{"compound": "Zn2SeTe", "space_group": "P3m1", "system": "(11-20) surface, 6.3 Å film", "method": "PET-OMAD-S (machine-learned potential)", "E_surf [J/m²]": 0.29}
{"compound": "W₄Ge₃Si₅", "space_group": "No. 38", "system": "V_W⁰ (next to 6 Ge and 4 Si), 24-atom cell, chemical potentials of the pure elements", "method": "optB88-vdW", "remark": "doubtful: it includes the strain energy of another functional's geometry", "formation enthalpy [eV]": 1.85}
{"compound": "ScBi₂AlO₆", "space_group": "No. 146", "system": "V_O⁰ (next to 1 Al), 30-atom cell, chemical potentials of the pure elements", "method": "MACE-MPA-0 (machine-learned potential)", "formation enthalpy [eV]": 4.55}
{"compound": "IrPdGe2", "space_group": "Pmc21", "system": "(010) surface, 6.2 Å film", "method": "r2SCAN meta-GGA", "average nearest-neighbour interatomic distance [angstrom]": 2.449, "film thickness (nucleus to nucleus) [angstrom]": 4.953, "shortest interatomic distance d_min [angstrom]": 2.435}